Computed values

crystal & symmetry & case & functional & static permittivity & measured \\
\hline
Sr₂HfTiO₆ & Amm2, no. 38 & initial space group Amm2 & DFT (PBEsol) & 74.7 & SrHf0.5Ti0.5O3 (alloy): static permittivity = 62.8 (epitaxial film, grown at 750 °C) \\
rhombohedral BaTiO₃ & R3m, no. 160 & (0001) plane strained biaxially by +3% & DFT (PBEsol) & 34.9 & unstrained BaTiO3 (trigonal, R3m): static permittivity = 500 (173 to 203 K, approximate, below 1e8 Hz) \\